DFT results

wurtzite Al₀.₆₇Sc₀.₃₃N(0001) film sandwiched between two V(001) electrodes under short-circuit boundary conditions, 8 cation planes thick, ordered alloy with zigzag chains of the rarer cation, bcc V strained to fit the film, single domain, at the interface that the polarization points toward
functional: r²SCAN+rVV10
remark: not checked against measurements; the electrode is strained by up to 5.4%; an interface reacted
area-normalised count of contacts from film scandium to electrode vanadium: 15.7 per nm²
shortest Sc(film)–V(electrode) distance: 2.73 angstrom
interatomic distance averaged over Sc(film)···V(electrode) contacts: 3.16 angstrom